Q: What does r2SCAN+SOC give for Sb2S3 (C2/m) (remark: The undoped crystal's own electrons and holes change the coefficient by 10 μV/K or more up to 10¹⁸ per cm³ at 900 K, and the second set's often at heavier doping and lower temperature too. Those values hang on the gap, and on giving electrons and holes the same relaxation time. r2SCAN usually makes a gap too narrow. HSE06 gives these bands a gap of 1.69 eV)?
A: The Seebeck coefficient at zero doping and 900 K with 1/τ(E) ∝ DOS(E) is -666 uV/K.

Q: What does r2SCAN and r2SCAN+rVV10 give for BiMgSr2P (Cmc21) (remark: signs depend on the cell's orientation)?
A: The linear electro-optic coefficient r23 is 2.55 pm/V, the linear electro-optic coefficient r42 is 1.70 pm/V, the linear electro-optic coefficient r51 is -1.02 pm/V, the linear electro-optic coefficient r33 is -0.51 pm/V and the linear electro-optic coefficient r13 is 0.00 pm/V.

Task: estimate the r²SCAN result for Cu2La2O2SeS (P4mm) (remark: signs depend on the cell's orientation).
Answer: piezoelectric modulus d15 4.3 pC/N, piezoelectric modulus d31 0.3 pC/N and piezoelectric modulus d33 1.0 pC/N

Task: estimate the r²SCAN result for the carbon 1s core state in LaCN2F (Cmcm) (reference: graphite, in space group 194).
Answer: EB measured from E_VBM 285.26 eV, core-level ΔEb 0.86 eV, core-level shift in the initial-state approximation -0.27 eV and core-hole screening contribution to the binding energy shift 1.14 eV